Simulation summary

an AlGaAs2 region 1.4 µm thick with a doping level of 1 × 10¹⁵ cm⁻³ was studied in DFT (PBEsol), where its energy above the binaries equals 4.4 meV per atom.
Within DFT (PBEsol), 0.5 µm of AlIn3AsP3, doped to 1e15 cm⁻³ is found to have an energy above the binaries of 20.4 meV per atom.
Within DFT (PBEsol), a 20-micron zincblende Al3GaN4 film with a doping level of 4 x 10^15 cm^-3 is found to have an energy above the binaries of 19.3 meV per atom.
Within DFT (PBEsol), 1.15 µm of Al3GaAs3P, doped to 1e15 cm⁻³ is found to have an energy above the binaries of 11.5 meV per atom.
Ga3InAsSb3 under −2% strain was studied in DFT (PBEsol), where its energy above the binaries equals 38.8 meV per atom.
Within DFT (PBEsol), 1.1 µm of InP, doped to 1e15 cm⁻³ is found to have an energy above the binaries of 0.0 meV per atom.